DFT results

Ga on top of Si(001) by DFT-r2SCAN -> interfacial energy per unit area (γ_int) 0.928 J m⁻²
Ti2AlC on top of AlSb(110) by DFT-r2SCAN -> interfacial energy per unit area (γ_int) 0.976 J m⁻²
ScGe on top of Si(111) by DFT-r2SCAN -> interfacial energy per unit area (γ_int) 0.642 J m⁻²
CoSi on top of AlAs(110) by DFT-r2SCAN -> interfacial energy per unit area (γ_int) 1.81 J m⁻²